Computed values

crystal & space group & case & measured & functional & remark & theoretical smallest direct gap [eV] \\
\hline
3C-SiC & F-43m & +2.25% biaxial strain in the (110) plane & unstrained SiC (3C, F-43m): smallest direct gap = 6.0 eV (298 K) & GFN1-xTB (tight binding) & - & 3.600 \\
Sr₂InVS₆ & Pmm2 & at 2 GPa & - & PBEsol0 & - & 1.852 \\
HfGeSi₂O₈ & I4̄m2 & +2% biaxial strain in the (110) plane, other dimensions held & - & HSE06@PBE & - & 2.727 \\
LiAlTi₂O₆ & Pmm2 & - & - & PBEsol & doubtful: the cells may differ in a second way, such as a distortion that only some of them made, so their differences needn't come from the stated change & 3.175 \\
ZrSi₂C₃ & I4̄m2 & - & - & PBE & - & 0.324 \\
Cd2HgS2Se & P3m1 & at 2 GPa & - & HSE06@PBE & - & 1.013 \\
smithsonite (ZnCO3) & R-3c & +0.5% biaxial strain in the (0001) plane & - & GLLB-SC & - & 7.141 \\
Cu₂GaAlO₄ & C2/m & - & - & PBE0 & - & 3.689 \\
Ge₃Si₅ & P3m1 & - & - & HSE06 & - & 1.263 \\
NaLiMg₂F₆ & Amm2 & - & - & r2SCAN & - & 8.182 \\
SnSi3O8 & C2 & +2% biaxial strain in the (001) plane & - & HSE06@PBE & - & 5.328 \\
GeZrO4 & P-4m2 & - & - & GW (G0W0@PBE) & - & 2.088 \\